Calculated properties

| compound | space group | case | theory | remark | result |
|---|---|---|---|---|---|
| CdRbClBr$_{2}$ | P2$_{1}$/m | -0.75% biaxial strain in the (001) plane | DFT-LDA | - | strain-induced change in total energy 0.326 meV per atom; ⟨σ$_{∥}$⟩ (tension positive) -0.226 GPa |
| VTa$_{2}$CN$_{2}$ | Cm | - | GGA-PBEsol | - | lowest optical phonon frequency at Γ (imaginary shown as negative) 157.2 cm^-1; λ$_{e}$-ph 0.342; 300 K electron mean free path 4.697 nm |
| NbS$_{2}$ | R$\bar{3}$m | - | r2SCAN+D3(BJ) | - | cell volume per atom 19.8 Å^3/atom |
| NaLiS | P4/nmm | - | PBE0@PBE | - | calculated direct gap E$_{g}$,dir 4.917 eV |
| WMn$_{3}$B$_{8}$ | Fmmm | - | r²SCAN | - | cell volume per atom 8.4 Å^3/atom |
| TiHf$_{2}$Mg$_{2}$ | I4/mmm | - | MACE-MPA-0 (machine-learned potential) | - | lowest optical phonon frequency at Γ (imaginary shown as negative) 69.23 cm^-1 |
| FeV$_{2}$ | P$\bar{3}$m1 | at 7.5 GPa | r²SCAN | - | cell volume per atom 11.6 Å^3/atom |
| PdAg$_{5}$ | P$\bar{6}$2m | - | HSEsol | - | cell volume per atom 16.4 Å^3/atom |
| Mg$_{2}$BaS$_{3}$ | Immm | - | WC | - | calculated direct gap E$_{g}$,dir 2.189 eV |
| BaB$_{2}$SnO$_{6}$ | R$\bar{3}$ | -0.5% biaxial strain in the (0001) plane | GGA-PBEsol | without LO-TO splitting | maximum zone-center phonon frequency (no LO-TO splitting) 1227 cm^-1 |
| WMnFeAl | F-43m | - | optB88-vdW | - | density of states within about 0.2 eV of the Fermi energy 0.217 states/eV per atom; ⟨v$_{F}$⟩ 2.189 10⁵ m/s |
| Ca4GeS5 | I4 | - | PET-MAD-S 1.6 (machine-learned potential) | - | ΔE$_{f}$ -2.02 eV/atom |
| Ga$_{4}$V$_{2}$Mg | I4/mmm | - | r2SCAN-L | - | density of states within about 0.2 eV of the Fermi energy 0.473 states/eV per atom |
| Ga$_{2}$Ca$_{3}$O$_{6}$ | I4/mmm | - | evGW0@PBEsol | - | calculated band gap 3.55 eV |
| K2SiCl6 | Fm-3m | - | GGA-PBEsol | - | calculated band gap 2.99 eV |
| Cd$_{2}$Mg$_{2}$Cs$_{4}$As$_{3}$P | Fmm2 | - | OFR2 | doubtful: it includes the strain energy of another functional's geometry | ΔE$_{f}$ -0.62 eV/atom |
| CuAl2-type FeGe$_{2}$ | - | -2.4% uniaxial strain along [001], other dimensions held | r²SCAN | - | lowest optical phonon frequency at Γ (imaginary shown as negative) 141.3 cm^-1 |
| TiZrIn$_{2}$ | P4mm | - | r2SCAN+rVV10 | - | ΔE$_{f}$ -0.10 eV/atom |
| pyroxene-type GaBiO$_{3}$ | - | -1.2% uniaxial strain along [001] | r²SCAN | - | static ε$_{r}$ 26.9 |
| Ga$_{2}$AgLiS$_{4}$ | I$\bar{4}$2m | - | r2SCAN+D3(BJ) | doubtful | harmonic mean of the directional hole effective masses 0.967 m0 |
| Ba$_{3}$As$_{2}$P | P$\bar{6}$2m | - | GGA-PBEsol | - | single-crystal elastic constant C13 28.04 GPa; single-crystal elastic constant C33 58.87 GPa; single-crystal elastic constant C44 23.81 GPa; Poisson's ratio from the Hill-averaged bulk and shear moduli 0.300; aggregate compressional wave velocity V$_{P}$ 3.582 km s⁻¹; v$_{t}$ (polycrystal) 1.914 km s⁻¹ |
| Ga2Se2Te | I41md | - | r²SCAN | - | orientationally averaged electronic relative permittivity ε$_{r}$,∞ 6.251; mean long-wavelength refractive index 2.500; Δn (n$_{e}$ − n$_{o}$) -0.095 |
| Mo5Pt | Cmmm | - | PET-MAD-S 1.6 (machine-learned potential) | without LO-TO splitting | maximum zone-center phonon frequency (no LO-TO splitting) 215 cm^-1 |
| KGeO3 | P4mm | - | HSE | - | cell volume per atom 14.1 Å^3/atom |